Calculated properties

tetragonal TiAl3 (112) contact on antiperovskite Sr3BiN (100) | r2SCAN+rVV10 with HSE06 band edges (remark: this method failed a lab check: a barrier's change between two metals on one substrate) | hole barrier 0.29 eV
Li8Ta2O9 in P-1, triclinic, Ta_Li, site 2i at 0.29 0.63 0.05 | r2SCAN with HSE06 band edges (remark: further charges may be stable) | transition level above valence band (+4/+2) 3.70 eV | transition level below conduction band (+4/+2) 1.86 eV | transition level below conduction band (0/-1) 0.25 eV
stannite-type Cu2ZnSnSe4, holes | HSE06+SOC | Seebeck coefficient at 600 K (doping 1e+18 per cm³) 585 μV/K | Seebeck coefficient at 600 K (doping 1e+19 per cm³) 407 μV/K | Seebeck coefficient at 600 K (doping 1e+20 per cm³) 225 μV/K | Seebeck coefficient at 600 K (doping 1e+21 per cm³) 99 μV/K
AlGaN (Al fraction 0.6875)/InAlN (In fraction 0.25) interface, pseudomorphic on GaN(0001) | HSE06+SOC (remark: this method failed a lab check: barrier for holes) | hole barrier from the first layer into the second -0.091 eV
NaNbSe2 in P63/mmc, hexagonal, holes | r2SCAN+SOC (remark: The undoped crystal's own electrons and holes change the coefficient by 10 μV/K or more up to 10¹⁸ per cm³ at 600 K and up to 10¹⁹ at 900 K, and the second set's often at heavier doping and lower temperature too. Those values hang on the gap, and on giving electrons and holes the same relaxation time. r2SCAN usually makes a gap too narrow. HSE06 gives these bands a gap of 0.97 eV) | highest power factor over relaxation time (600 K) 24 ×10¹⁰ W/(m K² s)
Ni2AuTe3 in P-3m1, trigonal, 197Au Mössbauer resonance | DFT-r2SCAN | quadrupole splitting (Au) -0.57 mm/s | field gradient Vzz (Au) -5.35 ×10²¹ V/m² | field gradient's asymmetry (Au) 0.00
Fe4Ni3 in P6/mmm, hexagonal | r2SCAN+SOC | magnetic anisotropy energy -0.19 meV per magnetic atom
B1 ZnO | GW (G₀W₀@r2SCAN) | calculated band gap with spin-orbit coupling 3.25 eV; vs observed: ZnO (adamantine, P63mc): band gap 3.3 eV (300 K)
Ti4MnPd in P4/mmm, tetragonal | r2SCAN+SOC | orbital moments (spins along c, Mn) 0.012 μB | orbital moments (spins along a, Mn) 0.011 μB
Bi2NiOsO8 in P-1 | r2SCAN+U | field gradient Vzz (Os) 16.7 ×10²¹ V/m² | field gradient's asymmetry (Os) 0.44 | quadrupole coupling size (Os) 347 MHz | highest NQR line (Os) 179 MHz
P63mc GaN(10-10) on P3221 SiO2(10-10) | r2SCAN+rVV10 | work of separation 2.16 J/m² | interface dipole -0.64 eV
CoIrZn in I4mm, tetragonal | r2SCAN+SOC | orbital moments (spins along c, Co) 0.052 μB | orbital moments (spins along c, Ir) 0.110 μB | orbital moments (spins along a, Co) 0.055 μB | orbital moments (spins along a, Ir) 0.112 μB